Computed values

Within r2SCAN, Sn on Sc's site in cubic Sc2O3 in Ia-3 (on the 8a site with 6 O neighbours at a mean 2.12 Å) is found to have a tin Bader net charge at a total defect charge of +1 of 2.57 e and a tin Bader net charge at a total defect charge of -1 of 1.44 e.
Within r²SCAN+rVV10, the Sn_Se defect in α-GeSe is found to have a tin Bader net charge at a total defect charge of 0 of 0.29 e, a tin Bader net charge at a total defect charge of -1 of 0.12 e and a tin Bader net charge at a total defect charge of -2 of 0.05 e.
The Sn_In defect in zinc-blende InP in F-43m was studied in r²SCAN+rVV10, where its tin Bader net charge at a total defect charge of +1 equals 1.08 e.
The Sn_As defect in alpha-As2Te3 in C2/m (Wyckoff position 4i, 6-fold coordinated by Te, average bond length 2.87 Å) was studied in r²SCAN+rVV10, where its tin Bader net charge at a total defect charge of +1 equals 0.86 e, its tin Bader net charge at a total defect charge of 0 equals 0.80 e and its tin Bader net charge at a total defect charge of -1 equals 0.74 e.
The Sn_Si defect in 4H-SiC (2b site, CN = 4 (C), d_avg = 1.89 Å) was studied in r2SCAN, where its tin Bader net charge at a total defect charge of 0 equals 1.60 e.
A top Sn atom (originally bonded to 5 O) carrying 3 HCOO (the surface has 3 H on its O atoms) on clean rutile SnO2(110) surface (in-plane supercell area: 1.29 nm2) was studied in r²SCAN+rVV10 (remark: a state may be metastable; sensitive to the slab's thickness), where its Bader charge q of the tin atom equals 2.59 e, its Q_Bader(ligands, total) equals -1.98 e, its Sn atom outward displacement equals 1.18 angstrom, its shortest surface bond of the Sn atom equals 2.12 angstrom and its number of surface bonds retained by the Sn atom equals 4.
The Sn_Nb defect in B-Nb2O5 was studied in r2SCAN, where its tin Bader net charge at a total defect charge of +1 equals 2.64 e and its tin Bader net charge at a total defect charge of -1 equals 2.65 e.
Within r2SCAN, the Sn_In defect in ZnInGaO4 in R3m is found to have a tin Bader net charge at a total defect charge of +1 of 2.54 e.